formula, system, theory, remark, result
TiN(100) (clean surface), "reaction Ru(EtCp)2 → C14H17Ru* + H* (by C-H scission, on the surface's metal atoms; Ru(EtCp)2 = bis(ethylcyclopentadienyl)ruthenium) at a full inhibitor layer of butanoic acid (bound by nPrCOOH → C4H7O2* + ½ H2; 5.6 per nm²), 1.78 nm² slab cell, gas phase at 10 Pa", transition-state theory on r2SCAN+rVV10, "not checked against measurements; from a constrained structure, not a true saddle; the final products' energy is unknown; with estimated vibrations", "log10 of the site-normalised net rate (s⁻¹) at 150 °C, parallel reactions not considered -48.9; log10 of the site-normalised net rate (s⁻¹) at 250 °C, parallel reactions not considered -39.7; log10 of the site-normalised net rate (s⁻¹) at 350 °C, parallel reactions not considered -33.5"
a-HfO2 with a surface OH coverage of 6.7 per nm², "reaction C6H6O3P* + H* → C6H6 + HO3P* at a full inhibitor layer of phenylphosphonic acid (bound by PhPO3H2 + OH* → PC6H5O3* + H* + H2O; 3.3 per nm²), surface cell area 1.19 nm²", transition-state theory on optB88-vdW//r2SCAN+rVV10, r2SCAN+rVV10 missed its lab check on layers' densities and losses; one patch of a glass that a learned potential made; other bonds change too; the loss may only thin the layer, "log10 of the site-normalised net rate (s⁻¹) at 150 °C, parallel reactions not considered -13.5; log10 of the site-normalised net rate (s⁻¹) at 250 °C, parallel reactions not considered -8.4; log10 of the site-normalised net rate (s⁻¹) at 350 °C, parallel reactions not considered -5.0; log10 of the site-normalised net rate (s⁻¹) at 450 °C, parallel reactions not considered -2.5"
a-SiO2 with a surface OH coverage of 4.1 per nm², "reaction Ru(tmm)(CO)3 → Ru(tmm)(CO)2* + CO (Ru(tmm)(CO)3 = tricarbonyl(trimethylenemethane)ruthenium) at a full inhibitor layer of (dimethylamino)dimethyl(octyl)silane (bound by SiMe2(nOct)(NMe2) + H* → SiC10H23* + C2H7N; 2.8 per nm²), 1.45 nm² slab cell, gas phase at 10 Pa", transition-state theory on r2SCAN+rVV10, "not checked against measurements; from a constrained structure, not a true saddle; one patch of a glass that a learned potential made; the final products' energy is unknown; the slab has a lower form; with estimated vibrations", "log10 of the site-normalised net rate (s⁻¹) at 150 °C, parallel reactions not considered -43.2; log10 of the site-normalised net rate (s⁻¹) at 250 °C, parallel reactions not considered -35.3; log10 of the site-normalised net rate (s⁻¹) at 350 °C, parallel reactions not considered -29.9"
W(110) (clean surface), "reaction Hf(NO3)4 → HfN4O12* (with its ring open) at a full inhibitor layer of aniline (bound by aniline → C6H6N* + ½ H2; 2.7 per nm²), 1.48 nm² slab cell, gas phase at 10 Pa", transition-state theory on optB88-vdW//r2SCAN+rVV10, "not checked against measurements; from a constrained structure, not a true saddle; the adsorbed precursor is ionized, so this holds only at about one per cell; the inhibitors move aside, over an unknown barrier; with estimated vibrations", "log10 of the site-normalised net rate (s⁻¹) at 150 °C, parallel reactions not considered 4.1; log10 of the site-normalised net rate (s⁻¹) at 250 °C, parallel reactions not considered 4.0; log10 of the site-normalised net rate (s⁻¹) at 350 °C, parallel reactions not considered 4.0"
Cu(111) (clean surface), "reaction [C5H7N2]* + Ru(tmm)(CO)3 → [C5H7N2]Ru(tmm)(CO)2* + CO (Ru(tmm)(CO)3 = tricarbonyl(trimethylenemethane)ruthenium) at a full inhibitor layer of 1,3-dimethylimidazol-2-ylidene (bound by IMe → C5H7N2* + ½ H2; 3.4 per nm²), less one molecule per cell,, 1.48 nm² slab cell, gas phase at 10 Pa", transition-state theory on optB88-vdW//r2SCAN+rVV10, "not checked against measurements; from a constrained structure, not a true saddle; the final products' energy is unknown; with estimated vibrations", "log10 of the site-normalised net rate (s⁻¹) at 150 °C, parallel reactions not considered -33.1; log10 of the site-normalised net rate (s⁻¹) at 250 °C, parallel reactions not considered -27.0; log10 of the site-normalised net rate (s⁻¹) at 350 °C, parallel reactions not considered -22.8"